DFT results

When Na2Zn2SiS5 in P21 is calculated with r2SCAN, the bulk modulus is 43 GPa.